Calculated properties

reaction Al(OSiH$_3$)(g) + e⁻ → Al⁺(g) + SiH$_3$O⁻(g) + e⁻; B2GP-PLYP-D3(BJ)//ωB97X-D3(BJ) (remark: not checked against measurements); thermochemical threshold at 0 K: 8.66 eV
gas-phase dissociative electron attachment e⁻ + Hf(NMe2)2(OH) → Hf(NMe2)2⁻ + OH; B2GP-PLYP-D3(BJ)//ωB97X-D3(BJ) (remark: not checked against measurements); thermochemical threshold at 0 K: 5.50 eV
the gas-phase dissociative ionization e⁻ + TiCl4(NH3) → TiCl4 + NH3⁺ + 2 e⁻; r2SCAN-D4//ωB97X-D3(BJ) (remark: not checked against measurements); thermochemical threshold at 0 K: 10.58 eV
dissociative electron capture by SiH$_2$(NiPr$_2$) in the gas phase giving SiH$_2$ + NiPr$_2$⁻; B2GP-PLYP-D3(BJ)//ωB97X-D3(BJ) (remark: not checked against measurements); thermochemical threshold at 0 K: 2.26 eV
gas-phase ion-pair formation e⁻ + SnH2(iPr) → SnH2⁻ + iPr⁺ + e⁻; PBE0-D3(BJ)//ωB97X-D3(BJ) (remark: not checked against measurements); thermochemical threshold at 0 K: 7.53 eV
electron-induced heterolytic cleavage HfCl$_4$(NH$_3$) → HfCl$_3$(NH$_3$)⁺ + Cl⁻ in the gas phase; PBE0-D3(BJ)//ωB97X-D3(BJ) (remark: not checked against measurements); thermochemical threshold at 0 K: 7.43 eV
gas-phase DEA reaction GaO(OH) + e⁻ → Ga(OH) + O⁻; CCSD(T)//ωB97X-D3(BJ) (remark: not checked against measurements); thermochemical threshold at 0 K: 1.89 eV
reaction GeH$_3$(SiH$_3$)(g) + e⁻ → GeH$_3$(g) + SiH$_3$⁺(g) + 2e⁻; r2SCAN-D4//ωB97X-D3(BJ) (remark: not checked against measurements); thermochemical threshold at 0 K: 11.27 eV
gas-phase dissociative electron attachment e⁻ + SiMe3(dmp) → SiMe2(dmp) + CH3⁻, dmp: 3-dimethylaminopropyl; PBE0-D3(BJ)//ωB97X-D3(BJ) (remark: not checked against measurements); thermochemical threshold at 0 K: 3.81 eV
gas-phase dissociative ionization e⁻ + Zn(OH)(iPr-amd) → Zn(iPr-amd)⁺ + OH + 2 e⁻, iPr-amd: N,N'-diisopropylacetamidinato; r2SCAN-D4//ωB97X-D3(BJ) (remark: not checked against measurements); thermochemical threshold at 0 K: 10.60 eV
gas-phase ion-pair formation e⁻ + ZrCl3(SMe) → ZrCl3⁺ + SMe⁻ + e⁻; CCSD(T)//ωB97X-D3(BJ) (remark: not checked against measurements); thermochemical threshold at 0 K: 9.68 eV
gas-phase dissociative electron attachment e⁻ + TiMe → Ti⁻ + CH3; r2SCAN-D4//ωB97X-D3(BJ) (remark: not checked against measurements); thermochemical threshold at 0 K: 1.95 eV
gas-phase DEA reaction AlFBr + e⁻ → AlBr + F⁻; CCSD(T)//ωB97X-D3(BJ) (remark: not checked against measurements); thermochemical threshold at 0 K: 1.31 eV
gas-phase dissociative electron attachment e⁻ + ZrCl2(OtBu) → ZrCl2⁻ + OtBu; B2GP-PLYP-D3(BJ)//ωB97X-D3(BJ) (remark: not checked against measurements); thermochemical threshold at 0 K: 4.09 eV
electron-induced heterolytic cleavage SeHF → SeF⁺ + H⁻ in the gas phase; B2GP-PLYP-D3(BJ)//ωB97X-D3(BJ) (remark: not checked against measurements); thermochemical threshold at 0 K: 12.20 eV
gas-phase ion-pair formation e⁻ + ZrCl4(OMe2) → ZrCl3(OMe2)⁺ + Cl⁻ + e⁻; ωB97M-V//ωB97X-D3(BJ) (remark: not checked against measurements); thermochemical threshold at 0 K: 7.10 eV
dissociative electron capture by gaseous SnH$_2$Cl$_2$ to give SnH$_2$Cl⁻ and atomic chlorine; PBE0-D3(BJ)//ωB97X-D3(BJ) (remark: not checked against measurements); thermochemical threshold at 0 K: 1.36 eV
the gas-phase dissociative ionization e⁻ + SiH2FBr → SiH2F⁺ + Br + 2 e⁻; B2GP-PLYP-D3(BJ)//ωB97X-D3(BJ) (remark: not checked against measurements); thermochemical threshold at 0 K: 12.10 eV
dissociative electron capture by ReO(OH) in the gas phase giving ReO + OH⁻; B2GP-PLYP-D3(BJ)//ωB97X-D3(BJ) (remark: not checked against measurements; a ground state's spin is unsure; lacks the spin-orbit correction); thermochemical threshold at 0 K: 3.36 eV
gas-phase DEA reaction MoF(NH$_2$) + e⁻ → Mo(NH$_2$) + F⁻; B2GP-PLYP-D3(BJ)//ωB97X-D3(BJ) (remark: not checked against measurements; a structure keeps a stray imaginary mode); thermochemical threshold at 0 K: 2.26 eV
gas-phase dissociative ionization e⁻ + PH2(SMe) → PH2⁺ + SMe + 2 e⁻; PBE0-D3(BJ)//ωB97X-D3(BJ) (remark: not checked against measurements); thermochemical threshold at 0 K: 12.68 eV
electron-induced heterolytic cleavage WCl$_3$Br → WCl$_2$Br⁺ + Cl⁻ in the gas phase; PBE0-D3(BJ)//ωB97X-D3(BJ) (remark: not checked against measurements; a ground state's spin is unsure); thermochemical threshold at 0 K: 8.47 eV
gas-phase dissociative ionization e⁻ + ZnEt(NCO) → ZnEt⁺ + NCO + 2 e⁻; ωB97M-V//ωB97X-D3(BJ) (remark: not checked against measurements); thermochemical threshold at 0 K: 11.53 eV
gas-phase dissociative electron attachment e⁻ + Mo(cod)(CO)3 → Mo(cod)(CO)2⁻ + CO, cod: 1,5-cyclooctadiene; ωB97M-V//ωB97X-D3(BJ) (remark: not checked against measurements); thermochemical threshold at 0 K: 0.77 eV